Calculated properties

added oxygen atom in amorphous TiN, average over structural realizations; r²SCAN on a learned potential's geometries (remark: a learned potential made the glass; too high, as those sites weren't relaxed in DFT); median energy of its other sites above the most stable: 3.23 eV
added chlorine atom in amorphous Ti37Al27C36, average over structural realizations; r²SCAN on a learned potential's geometries (remark: a learned potential made the glass; too high, as those sites weren't relaxed in DFT); median energy of its other sites above the most stable: 2.22 eV